Simulation summary

InSbO$_{3}$ (R3m, #160) by r2SCAN+SOC -> SOC-induced valence-band spin splitting 10 meV, conduction-electron spin splitting 0.00 meV, spin-splitting coefficient α$_{CB}$ 0.10 eV Å
Li$_{2}$RaP$_{2}$ (I4/mmm, #139) by r2SCAN+SOC -> SOC-induced valence-band spin splitting 0.00 meV, linear-in-k valence-band spin-splitting parameter 0.00 eV Å, conduction-electron spin splitting 0.00 meV, spin-splitting coefficient α$_{CB}$ 0.00 eV Å